First-principles data

sodium lanthanum bismuth telluride (Na2LaBiTe4) in #10 by mTASK → hole effective mass (harmonic mean over directions) 0.481 m_0